{"compound": "Ca2CdAl7", "space_group": "P4mm, No. 99", "method": "PET-OMAD-S (machine-learned potential)", "remark": "without LO-TO splitting", "highest optical phonon frequency at Γ [1/cm]": 391}
{"compound": "CuSnBi", "space_group": "F-43m, No. 216", "system": "at 3 gigapascals", "method": "r2SCAN+SOC", "atomic volume [Å3/atom]": 23}
{"compound": "ScTiMn4", "space_group": "F-43m, No. 216", "system": "-3% biaxial strain parallel to (111), zero out-of-plane strain", "method": "WC", "total magnetic moment per atom [μ_B/atom]": 0.2}
{"compound": "lanthanum zirconate", "space_group": "C2/m, No. 12", "method": "DFT-HSE06", "calculated VBM–CBM gap [eV]": 5.6}
{"compound": "Ti3NbMoAl", "space_group": "I4/mmm, No. 139", "method": "DFT-PBEsol", "atomic volume [Å3/atom]": 16}
{"compound": "Ir2MgAl", "space_group": "P4/mmm, No. 123", "method": "HSE03", "electronic DOS in a window of about ±0.2 eV centered on the Fermi energy [states/eV per atom]": 0.201, "mean magnitude of the group velocity on the Fermi surface [10⁵ m/s]": 10.82, "VRH shear modulus G [GPa]": 120.1, "E_Hill [GPa]": 299.6, "C11 [GPa]": 363.1, "C12 [GPa]": 129.3}
{"compound": "CuAlSnS4", "space_group": "I-4", "method": "DFT-PBEsol", "remark": "without LO-TO splitting", "highest optical phonon frequency at Γ [1/cm]": 437}
{"compound": "inverse Heusler Mn2RuSn", "space_group": "F-43m, No. 216", "method": "HISS", "total magnetic moment per atom [μ_B/atom]": 2.1}
{"compound": "SrPd2SiP", "space_group": "I4mm", "system": "on the lattice of SrPd2GeP", "method": "DFT-HSE06", "wavenumber of the lowest-lying optical phonon at the Brillouin zone centre (negative if imaginary) [1/cm]": 82.26}
{"compound": "NaRa2O6Br", "space_group": "Fm-3m", "system": "-0.5% biaxial strain in the (001) plane", "method": "DFT-HSE06", "mass density [g/cm^3]": 7.485, "average distance from each atom to its closest neighbor [Å]": 2.075, "d_min(O–first shell) [Å]": 1.781, "longest O bond length in the first coordination shell [Å]": 1.784}
{"compound": "CaCuPtSi2", "space_group": "I-4m2", "method": "MACE-MPA-0 (machine-learned potential)", "VRH shear modulus G [GPa]": 42.97, "E_Hill [GPa]": 113.0, "C11 [GPa]": 169.7, "C12 [GPa]": 33.93, "C13 [GPa]": 88.31, "C33 [GPa]": 176.9}
{"compound": "Pb2Zn5S5Te2", "space_group": "R3m", "method": "vdW-DF2", "heat of formation [eV per atom]": -0.6}
{"compound": "LaAuSbH", "space_group": "P3m1, No. 156", "method": "DFT-PBEsol", "atomic volume [Å3/atom]": 20}
{"compound": "HfNi2Si2", "space_group": "I4/mmm, No. 139", "system": "at 5 gigapascals", "method": "HSEsol", "calculated VBM–CBM gap [eV]": 0.0}
{"compound": "Mg2ZnO3", "space_group": "P4/nmm, No. 129", "system": "uniaxially strained by +1.5% along [100]", "method": "vdW-DF2", "ΔE vs. the undeformed cell [meV/atom]": 1.519, "uniaxial stress σ (positive in tension) [GPa]": 3.347}
{"compound": "gamma-gallium(II) selenide", "space_group": "R3m, No. 160", "system": "uniaxially strained by +1% along [1-100]", "method": "DFT (LDA)", "ΔE vs. the undeformed cell [meV/atom]": 0.614, "uniaxial stress σ (positive in tension) [GPa]": 0.904}